First-principles data

1. beta-CrO(OH) (Pmn2_1, #31), start: HSE06: G0W0 from HSE06 bandgap from single-shot GW on top of HSE06 5.00 eV, G0W0/HSE06 lowest spin-allowed direct bandgap 5.16 eV, CBM spin splitting ΔE_CBM (G₀W₀/HSE06) 0.00 eV, energy separation between spin-up and spin-down valence band maxima from one-shot GW on HSE06 0.00 eV [lab value: CrO(OH) (phase not stated): optical gap 3.0 eV (n-type inner layer of passive film on Cr, pH 8.5 buffer, photocurrent spectroscopy)]
2. MnP-type VS: PBE bulk modulus B_0 147 GPa
3. KMn2Cl6 (I-42m): r2SCAN+U maximum magnetic moment on an individual atom 4.23 μ_B, magnetic polarization J 0.46 T, spin polarization ratio at the Fermi energy (absolute value) 100 %, FM stabilisation energy against the most favourable competing order 42 meV per magnetic atom
4. Li10Mn2O7 (C2, #5): PBE magnetic moment per atom 0.5 μB per atom
5. Sr3BN3 (P4/mmm, #123): r2SCAN+rVV10 magnetic moment per atom 0.0 μB per atom
6. TaBP (Pnma, #62): PBE mean atomic volume 13 Å^3/atom
7. PbO (Cmce, #64): r2SCAN+rVV10 ρ_calc 8.44 g/cm3, energy relative to the most stable decomposition products 39 meV atom⁻¹, cohesive energy (E_coh) 4.17 eV/atom [lab value: PbO (litharge, tetragonal, P4/nmm): density 9.334 g/cm³ (X-ray); PbO (phase not stated): cohesive energy 661.5 kJ/mol (298 K)]
8. K2PtBr6 (P4/mnc, #128): PBE formation energy -1.0 eV/atom [lab value: K2PtBr6 (Fm-3m): formation enthalpy -1021.3 kJ/mol (298 K)]